According to HSE06 on r²SCAN geometries, Nb on Si's site at the 30° Shockley partial in Si [Fd-3m] (Burgers vector 1/6⟨112⟩, line along ⟨110⟩, glide plane (111), core structure: glide set, with its core atoms paired along the line, one defect per 15.4 Å of line) (remark: the same calculation in r2SCAN missed its lab check) has a binding energy to the dislocation (positive = attractive) at a Fermi level 0.16 eV above the VBM of 1.42 eV and a binding energy to the dislocation (positive = attractive) at a Fermi level 1.11 eV above the VBM of 0.87 eV.